First-principles data

* Cu3PSe4 (Pmn21), neutral P vacancy, 32-atom cell, from the pure elements: r²SCAN ΔEf 1.98 eV
* AlAs (I-4m2), neutral Al interstitial, under -1% of biaxial strain in the (001) plane, 32-atom cell, Al-rich: revTPSS (remark: doubtful: it includes the strain energy of another functional's geometry) ΔEf 3.52 eV
* Pt2 Se6 Sn1 (P-3m1), neutral Se(Sn), 36-atom cell, μi = μi(pure element): PBE (remark: doubtful: it includes the strain energy of another functional's geometry) ΔEf 1.13 eV
* WMoSe4 (P-3m1), neutral Se-on-W antisite, 36-atom cell, from the pure elements: PBE+D3(BJ) ΔEf 4.65 eV
* β-GaS (P63/mmc), neutral S-on-Ga antisite, 32-atom cell, S-rich: LDA (remark: doubtful: it includes the strain energy of another functional's geometry) ΔEf 0.67 eV
* Ru3 Ta1 Ti2 (P4/mmm), neutral Ta(Ti), 24-atom cell, μi = μi(pure element): PET-MAD-S 1.6 (machine-learned potential) ΔEf 0.99 eV
* As3 Sn4 (R-3m), neutral V(As) (site 1 of 2), Sn-rich environment, 28 atoms per supercell: LDA (remark: doubtful: it includes the strain energy of another functional's geometry) ΔEf 1.21 eV
* fcc Ir (Fm-3m), neutral Ir vacancy, 36-atom cell, from the pure elements: MEAM (force field) ΔEf 3.49 eV [observed: Ir (Fm-3m): vacancy formation energy 1.97 eV]
* In3 Na1 P4 Sr1 (P-43m), neutral V(In), 36-atom cell, μi = μi(pure element): PBE ΔEf 3.11 eV
* Pt2 S7 Se1 Sn2 (P3m1), neutral S(i), 36-atom cell, μi = μi(pure element): PBEsol (remark: doubtful: it includes the strain energy of another functional's geometry) ΔEf 1.04 eV
* wurtzite CdS (P63mc), neutral V(S), S-rich environment, 36 atoms per supercell: PBE+D3(BJ) (remark: doubtful: it includes the strain energy of another functional's geometry) ΔEf 2.48 eV
* cubic SrTiO3, neutral V(Sr), 40-atom cell, μi = μi(pure element): MS2 (remark: doubtful: it includes the strain energy of another functional's geometry) ΔEf 9.06 eV
* Li6 O4 Zn1 (P42/nmc), neutral Zn(Li) (site 2 of 2), 44-atom cell, μi = μi(pure element): PBE ΔEf 3.55 eV
* Ge1 Pd6 Si2 (P3), neutral Ge(Si) (site 2 of 2), 27-atom cell, μi = μi(pure element): MACE-MPA-0 (machine-learned potential) ΔEf 0.65 eV
* Bi2 Pd1 (I4/mmm), neutral V(Bi), Bi-rich chemical potentials, 27 atoms per supercell, biaxial ε∥ = -1.2% in (001): PBE+D3(BJ) ΔEf 0.88 eV
* Al6 Ta1 Ti1 (P4/mmm), neutral V(Ta), 32-atom cell, μi = μi(pure element): LDA (remark: doubtful: it includes the strain energy of another functional's geometry) ΔEf 1.80 eV